{"compound": "bare Ru(0001)", "system": "reaction C5H7O2* + H2O → Hacac + OH* at a full inhibitor layer of acetylacetone (enol) (bound by Hacac → C5H7O2* + ½ H2; 2.5 per nm²), 1.57 nm² cell, gas at 10 Pa", "method": "transition-state theory on r2SCAN+rVV10", "remark": "this method missed its lab check on layers' densities and losses", "Arrhenius activation energy of desorption of the gaseous product (250 °C) [eV]": 1.41, "log10 of the prefactor of desorption of the gaseous product in s⁻¹ (250 °C)": 19.8, "log10 of the rate constant of desorption of the gaseous product in s⁻¹ (250 °C)": 6.2}